Calculated properties

Task: estimate the PBE+D3(BJ) result for HgCuBr2 (P-4m2, No. 115).
Answer: ΔH_f -0.05 eV/atom